| Compound | Space group | Case | Theory | Remark | Result |
|---|---|---|---|---|---|
| Na3TaO4 | I-42m | - | HSE06 | - | density 4.036 g/cm³; mean distance to the nearest neighbour 2.031 Å; lattice constant a 5.102 Å; lattice constant c 9.923 Å; mean distance from the O site to its first shell of neighbours 1.856 Å |
| Bi2STe2 | P2/m | - | rev-vdW-DF2 | - | mean electron effective mass 0.18 m_e |
| SeS | P1 | - | LDA | - | mean electron effective mass 0.94 m_e |
| Al2SnTe | I-42d | lattice fixed to that of Al2SnSe | TM | doubtful: the result may have an error that comes from the set-up or the analysis | mean electron effective mass 0.50 m_e |